Q: What does DFT (r2SCAN) give for MgAl(HPO4)(PO4)·2H2O [P21]?
A: The vibrational free energy at 50 K is 151 meV atom⁻¹, the vibrational free energy at 100 K is 150 meV atom⁻¹, the vibrational free energy at 200 K is 144 meV atom⁻¹, the vibrational free energy at 298 K is 133 meV atom⁻¹, the vibrational free energy at 600 K is 72 meV atom⁻¹ and the vibrational free energy at 1000 K is -54 meV atom⁻¹.

Task: estimate the r2SCAN+U result for Ni(SeO3)2 [P21/c].
Answer: εs 10.2